Hf6CN2 (P-31m), (11-20) surface, 8.3 Å film by rev-vdW-DF2 (remark: doubtful) → D(E) averaged from about 0.2 eV below to about 0.2 eV above EF 1.054 states/eV per atom
Cu3Ag, thin film exposing the (110) face, ≈8-Å-thick layer, film plane {100} in the underlying cubic frame, outermost Ag exchanged for Rh by HSE03 → D(E) averaged from about 0.2 eV below to about 0.2 eV above EF 0.303 states/eV per atom
Ta3VTi2Ge3 (Amm2, No. 38) by rSCAN (remark: doubtful: it includes the strain energy of another functional's geometry) → formation energy per atom -0.5 eV per atom
Ge15C (P1), neutral Ge vacancy (site 11 of 15), 32-atom cell by LDA → D(E) averaged from about 0.4 eV below to about 0.4 eV above EF 0.187 states/eV per atom